Calculated properties

According to GGA-PBEsol, tetragonal P42/nmc ZrO₂ with La and Nb substituting 6.25% and 6.25% of the cations, respectively (epitaxially strained to the (001) plane of the polar phase at 0% biaxial strain, in its own lowest-energy orientation, single Zr₂₈La₂Nb₂O₆₄ SQS) (remark: not checked against measurements) has a shortest lattice parameter of the pseudocubic cell of 5.086 angstrom, a middle pseudocubic lattice parameter of 5.103 angstrom and a longest pseudocubic lattice parameter of 5.278 angstrom.
According to GGA-PBEsol, calcium-doped HfO₂, antipolar orthorhombic phase (Pbca), 3.12% of cation sites doped, 1.56% of oxygen sites vacant as compensation (epitaxially strained to the (001) plane of the polar phase at -1% biaxial strain, in its own lowest-energy orientation, single Hf₃₁CaO₆₃ SQS) (remark: not checked against measurements) has a shortest lattice parameter of the pseudocubic cell of 4.971 angstrom, a middle pseudocubic lattice parameter of 5.091 angstrom and a longest pseudocubic lattice parameter of 5.180 angstrom.
At the r2SCAN+rVV10 level, Ge:ZrO₂ in the antipolar Pbca phase, 6.25 cation% Ge (epitaxially strained to the (111) plane of the polar phase at +3% biaxial strain, in its own lowest-energy orientation, single Zr₃₀Ge₂O₆₄ SQS) (remark: not checked against measurements) shows a shortest lattice parameter of the pseudocubic cell of 5.095 angstrom, a middle pseudocubic lattice parameter of 5.191 angstrom and a longest pseudocubic lattice parameter of 5.269 angstrom.
At the GGA-PBEsol level, monoclinic (P21/c) ZrO2 with Al on 12.5% of the cation sites and compensating vacancies on 3.12% of the O sites, with the dopants filling adjacent cation planes in turn, normal to the polar phase's a axis (Zr₂₈Al₄O₆₂ supercell, cell shape and volume relaxed to zero stress) (remark: not checked against measurements) shows a shortest lattice parameter of the pseudocubic cell of 5.117 angstrom, a middle pseudocubic lattice parameter of 5.147 angstrom and a longest pseudocubic lattice parameter of 5.245 angstrom.
According to r2SCAN+rVV10, aluminum-doped tetragonal HfO₂ (space group P42/nmc) with Al on 6.25% of its cation sites and compensating vacancies on 1.56% of its O sites (epitaxially strained to the (001) plane of the polar phase at +1% biaxial strain, in its own lowest-energy orientation, single Hf₃₀Al₂O₆₃ SQS) (remark: not checked against measurements; the tetragonal cell is distorted, and is tetragonal only on average) has a shortest lattice parameter of the pseudocubic cell of 5.024 angstrom, a middle pseudocubic lattice parameter of 5.048 angstrom and a longest pseudocubic lattice parameter of 5.275 angstrom.
According to r2SCAN meta-GGA, tetragonal (P42/nmc) Hf0.5Zr0.5O2 with Y on 6.25% of the cation sites and compensating vacancies on 1.56% of the O sites (clamped to the polar phase's (111) plane at +1% biaxial strain, in its own lowest orientation, one quasi-random Hf15Zr15Y2O63 cell) (remark: not checked against measurements; the tetragonal cell is distorted, and is tetragonal only on average) has a shortest lattice parameter of the pseudocubic cell of 5.103 angstrom, a middle pseudocubic lattice parameter of 5.118 angstrom and a longest pseudocubic lattice parameter of 5.221 angstrom.
According to r2SCAN+rVV10, monoclinic (P21/c) ZrO2 (clamped to the polar phase's (101) plane at +1% biaxial strain, in its own lowest orientation) (remark: not checked against measurements) has a shortest lattice parameter of the pseudocubic cell of 5.048 angstrom, a middle pseudocubic lattice parameter of 5.111 angstrom and a longest pseudocubic lattice parameter of 5.326 angstrom.
According to HSE06 hybrid DFT, Ga-Nb co-doped m-ZrO₂ (P21/c), 6.25 cat% Ga and 6.25 cat% Nb (fully relaxed Zr₂₈Ga₂Nb₂O₆₄ supercell, one special quasi-random structure) (remark: not checked against measurements) has a shortest lattice parameter of the pseudocubic cell of 5.123 angstrom, a middle pseudocubic lattice parameter of 5.151 angstrom and a longest pseudocubic lattice parameter of 5.328 angstrom.
According to r2SCAN+rVV10, the antipolar Pbca phase of HfO₂ with uncompensated oxygen vacancies at 4.69% of the oxygen sites (Hf₃₂O₆₁ supercell, cell shape and volume relaxed to zero stress) (remark: not checked against measurements) has a shortest lattice parameter of the pseudocubic cell of 4.987 angstrom, a middle pseudocubic lattice parameter of 5.016 angstrom and a longest pseudocubic lattice parameter of 5.223 angstrom.
According to r2SCAN+rVV10, antipolar orthorhombic (Pbca) ZrO2 with Y on 12.5% of the cation sites and Nb on 12.5% of the cation sites (stress-free, one quasi-random Zr24Y4Nb4O64 cell) (remark: not checked against measurements) has a shortest lattice parameter of the pseudocubic cell of 5.044 angstrom, a middle pseudocubic lattice parameter of 5.101 angstrom and a longest pseudocubic lattice parameter of 5.264 angstrom.
According to r2SCAN meta-GGA, monoclinic (P21/c) Hf0.5Zr0.5O2 with Al on 12.5% of the cation sites, Ti on 6.25% of the cation sites and compensating vacancies on 3.12% of the O sites (stress-free, one quasi-random Hf13Zr13Al4Ti2O62 cell) (remark: not checked against measurements) has a shortest lattice parameter of the pseudocubic cell of 5.084 angstrom, a middle pseudocubic lattice parameter of 5.109 angstrom and a longest pseudocubic lattice parameter of 5.284 angstrom.
At the GGA-PBEsol level, barium-doped tetragonal Hf₀.₅Zr₀.₅O₂ (space group P42/nmc) with Ba on 3.12% of its cation sites and compensating vacancies on 1.56% of its O sites (epitaxially strained to the (001) plane of the polar phase at -3% biaxial strain, in its own lowest-energy orientation, single Zr₁₆Hf₁₅BaO₆₃ SQS) (remark: not checked against measurements; the tetragonal cell is distorted, and is tetragonal only on average) shows a shortest lattice parameter of the pseudocubic cell of 4.886 angstrom, a middle pseudocubic lattice parameter of 5.104 angstrom and a longest pseudocubic lattice parameter of 5.272 angstrom.
At the DFT-LDA level, erbium-doped tetragonal ZrO₂ (space group P42/nmc) with Er on 12.5% of its cation sites and compensating vacancies on 3.12% of its O sites (fully relaxed Zr₂₈Er₄O₆₂ supercell, one special quasi-random structure) (remark: not checked against measurements) shows a shortest lattice parameter of the pseudocubic cell of 5.063 angstrom, a middle pseudocubic lattice parameter of 5.067 angstrom and a longest pseudocubic lattice parameter of 5.084 angstrom.
According to r2SCAN meta-GGA, gadolinium-doped ZrO₂, antipolar orthorhombic phase (Pbca), 6.25% of cation sites doped, 1.56% of oxygen sites vacant as compensation (epitaxially strained to the (001) plane of the polar phase at +1% biaxial strain, in its own lowest-energy orientation, single Zr₃₀Gd₂O₆₃ SQS) (remark: not checked against measurements) has a shortest lattice parameter of the pseudocubic cell of 5.033 angstrom, a middle pseudocubic lattice parameter of 5.150 angstrom and a longest pseudocubic lattice parameter of 5.345 angstrom.
At the r2SCAN meta-GGA level, scandium-doped tetragonal HfO₂ (space group P42/nmc) with Sc on 12.5% of its cation sites and compensating vacancies on 3.12% of its O sites (epitaxially strained to the (111) plane of the polar phase at +2% biaxial strain, in its own lowest-energy orientation, single Hf₂₈Sc₄O₆₂ SQS) (remark: not checked against measurements; the tetragonal cell is distorted, and is tetragonal only on average) shows a shortest lattice parameter of the pseudocubic cell of 5.072 angstrom, a middle pseudocubic lattice parameter of 5.109 angstrom and a longest pseudocubic lattice parameter of 5.192 angstrom.
At the GGA-PBEsol level, Sr-doped monoclinic HfO₂ (P21/c) with Sr on 3.12% of cation sites and charge-compensating vacancies on 1.56% of O sites (epitaxially strained to the (111) plane of the polar phase at -2% biaxial strain, in its own lowest-energy orientation, single Hf₃₁SrO₆₃ SQS) (remark: not checked against measurements; the monoclinic phase is strongly distorted) shows a shortest lattice parameter of the pseudocubic cell of 5.036 angstrom, a middle pseudocubic lattice parameter of 5.139 angstrom and a longest pseudocubic lattice parameter of 5.345 angstrom.
At the GGA-PBEsol level, Te-doped tetragonal HfO₂ (P42/nmc) with 3.12% of the cation sites substituted (fully relaxed Hf₃₁TeO₆₄ supercell, one special quasi-random structure) (remark: not checked against measurements; the tetragonal cell has distorted in this method) shows a shortest lattice parameter of the pseudocubic cell of 5.062 angstrom, a middle pseudocubic lattice parameter of 5.102 angstrom and a longest pseudocubic lattice parameter of 5.164 angstrom.
According to GGA-PBEsol, Sc-Ta co-doped m-HfO₂ (P21/c), 12.5 cat% Sc and 12.5 cat% Ta (fully relaxed Hf₂₄Sc₄Ta₄O₆₄ supercell, one special quasi-random structure) (remark: not checked against measurements) has a shortest lattice parameter of the pseudocubic cell of 5.074 angstrom, a middle pseudocubic lattice parameter of 5.154 angstrom and a longest pseudocubic lattice parameter of 5.248 angstrom.
According to DFT-LDA, antipolar orthorhombic (Pbca) ZrO2 with Ga on 6.25% of the cation sites, Sc on 6.25% of the cation sites and compensating vacancies on 3.12% of the O sites (stress-free, one quasi-random Zr28Ga2Sc2O62 cell) (remark: not checked against measurements) has a shortest lattice parameter of the pseudocubic cell of 4.995 angstrom, a middle pseudocubic lattice parameter of 5.024 angstrom and a longest pseudocubic lattice parameter of 5.157 angstrom.
According to GGA-PBEsol, samarium-doped Hf₀.₅Zr₀.₅O₂, antipolar orthorhombic phase (Pbca), 18.8% of cation sites doped, 4.69% of oxygen sites vacant as compensation (fully relaxed Hf₁₃Zr₁₃Sm₆O₆₁ supercell, one special quasi-random structure) (remark: not checked against measurements; the antipolar phase is strongly distorted) has a shortest lattice parameter of the pseudocubic cell of 5.113 angstrom, a middle pseudocubic lattice parameter of 5.153 angstrom and a longest pseudocubic lattice parameter of 5.236 angstrom.
According to r2SCAN+rVV10, tetragonal (P42/nmc) Hf0.5Zr0.5O2 with Mg on 6.25% of the cation sites and compensating vacancies on 3.12% of the O sites (clamped to the polar phase's (001) plane at +2% biaxial strain, in its own lowest orientation, one quasi-random Hf15Zr15Mg2O62 cell) (remark: not checked against measurements; the tetragonal cell is distorted, and is tetragonal only on average) has a shortest lattice parameter of the pseudocubic cell of 5.024 angstrom, a middle pseudocubic lattice parameter of 5.146 angstrom and a longest pseudocubic lattice parameter of 5.324 angstrom.
At the r2SCAN+rVV10 level, beryllium-doped tetragonal Hf₀.₅Zr₀.₅O₂ (space group P42/nmc) with Be on 9.38% of its cation sites and compensating vacancies on 4.69% of its O sites (fully relaxed Zr₁₅Hf₁₄Be₃O₆₁ supercell, one special quasi-random structure) (remark: not checked against measurements) shows a shortest lattice parameter of the pseudocubic cell of 5.043 angstrom, a middle pseudocubic lattice parameter of 5.056 angstrom and a longest pseudocubic lattice parameter of 5.160 angstrom.
According to GGA-PBEsol, monoclinic HfO₂, space group P21/c, with Ce substituted on 6.25% of the cation sublattice (epitaxially strained to the (001) plane of the polar phase at +3% biaxial strain, in its own lowest-energy orientation, single Hf₃₀Ce₂O₆₄ SQS) (remark: not checked against measurements) has a shortest lattice parameter of the pseudocubic cell of 5.102 angstrom, a middle pseudocubic lattice parameter of 5.197 angstrom and a longest pseudocubic lattice parameter of 5.405 angstrom.
At the DFT-LDA level, HfO₂ in space group Pca2₁ (No. 29) (polar-phase (111) in-plane lattice, ε_∥ = 0%, this phase in its lowest-energy epitaxial orientation) (remark: not checked against measurements) shows a shortest lattice parameter of the pseudocubic cell of 4.977 angstrom, a middle pseudocubic lattice parameter of 4.997 angstrom and a longest pseudocubic lattice parameter of 5.183 angstrom.
At the r2SCAN meta-GGA level, Sn:HfO₂, tetragonal P42/nmc, 3.12% cation-site substitution with 3.12% O-site vacancies that are not charge-compensated (fully relaxed Hf₃₁SnO₆₂ supercell, one special quasi-random structure) (remark: not checked against measurements; the tetragonal cell has distorted in this method) shows a shortest lattice parameter of the pseudocubic cell of 5.062 angstrom, a middle pseudocubic lattice parameter of 5.089 angstrom and a longest pseudocubic lattice parameter of 5.211 angstrom.
According to GGA-PBEsol, Sc-doped monoclinic HfO₂ (P21/c) with 6.25% of cation sites doped, charge-compensating O vacancies on 1.56% of O sites and uncompensated O vacancies on a further 3.12% (fully relaxed Hf₃₀Sc₂O₆₁ supercell, one special quasi-random structure) (remark: not checked against measurements) has a shortest lattice parameter of the pseudocubic cell of 5.096 angstrom, a middle pseudocubic lattice parameter of 5.166 angstrom and a longest pseudocubic lattice parameter of 5.254 angstrom.
According to GGA-PBEsol, Be-doped monoclinic Hf₀.₅Zr₀.₅O₂ (P21/c) with Be on 3.12% of cation sites and charge-compensating vacancies on 1.56% of O sites (epitaxially strained to the (111) plane of the polar phase at -2% biaxial strain, in its own lowest-energy orientation, single Zr₁₆Hf₁₅BeO₆₃ SQS) (remark: not checked against measurements; the monoclinic phase is strongly distorted) has a shortest lattice parameter of the pseudocubic cell of 5.059 angstrom, a middle pseudocubic lattice parameter of 5.129 angstrom and a longest pseudocubic lattice parameter of 5.316 angstrom.
According to DFT-LDA, Si:ZrO₂ in the antipolar Pbca phase, 6.25 cation% Si (epitaxially strained to the (001) plane of the polar phase at 0% biaxial strain, in its own lowest-energy orientation, single Zr₃₀Si₂O₆₄ SQS) (remark: not checked against measurements) has a shortest lattice parameter of the pseudocubic cell of 5.004 angstrom, a middle pseudocubic lattice parameter of 5.009 angstrom and a longest pseudocubic lattice parameter of 5.237 angstrom.
At the GGA-PBEsol level, the antipolar Pbca phase of HfO₂ with uncompensated oxygen vacancies at 1.56% of the oxygen sites (epitaxially constrained to the polar phase's +2% biaxially strained (001) plane, in its own most stable orientation, Hf₃₂O₆₃ cell) (remark: not checked against measurements) shows a shortest lattice parameter of the pseudocubic cell of 4.910 angstrom, a middle pseudocubic lattice parameter of 5.117 angstrom and a longest pseudocubic lattice parameter of 5.331 angstrom.
According to r2SCAN meta-GGA, tetragonal (P42/nmc) HfO2 with Sc on 6.25% of the cation sites and compensating vacancies on 1.56% of the O sites (clamped to the polar phase's (001) plane at -1% biaxial strain, in its own lowest orientation, one quasi-random Hf30Sc2O63 cell) (remark: not checked against measurements) has a shortest lattice parameter of the pseudocubic cell of 4.980 angstrom, a middle pseudocubic lattice parameter of 5.079 angstrom and a longest pseudocubic lattice parameter of 5.188 angstrom.
At the r2SCAN meta-GGA level, Ba-doped monoclinic Hf₀.₅Zr₀.₅O₂ (P21/c) with Ba on 6.25% of cation sites and charge-compensating vacancies on 3.12% of O sites (epitaxially strained to the (001) plane of the polar phase at -2% biaxial strain, in its own lowest-energy orientation, single Hf₁₅Zr₁₅Ba₂O₆₂ SQS) (remark: not checked against measurements) shows a shortest lattice parameter of the pseudocubic cell of 4.950 angstrom, a middle pseudocubic lattice parameter of 5.206 angstrom and a longest pseudocubic lattice parameter of 5.393 angstrom.
According to r2SCAN+rVV10, aluminum-doped tetragonal Hf₀.₅Zr₀.₅O₂ (space group P42/nmc) with Al on 6.25% of its cation sites and compensating vacancies on 1.56% of its O sites (epitaxially strained to the (111) plane of the polar phase at +2% biaxial strain, in its own lowest-energy orientation, single Hf₁₅Zr₁₅Al₂O₆₃ SQS) (remark: not checked against measurements; the tetragonal cell is distorted, and is tetragonal only on average) has a shortest lattice parameter of the pseudocubic cell of 5.073 angstrom, a middle pseudocubic lattice parameter of 5.079 angstrom and a longest pseudocubic lattice parameter of 5.218 angstrom.